First-principles data

- tetragonal FeNi14P (P4/mmm): r²SCAN average atomic basin volume of iron from Bader analysis 9.9 Å³, average atomic basin volume of nickel from Bader analysis 10.4 Å³, average atomic basin volume of phosphorus from Bader analysis 12.9 Å³
- cubic TiNiCuZn (F-43m): r²SCAN Ti 3d partial density of states at the Fermi level per eV per Ti atom 1.69, Ni 3d partial density of states at the Fermi level per eV per Ni atom 0.64, Cu 3d partial density of states at the Fermi level per eV per Cu atom 0.23, Zn 3d partial density of states at the Fermi level per eV per Zn atom 0.014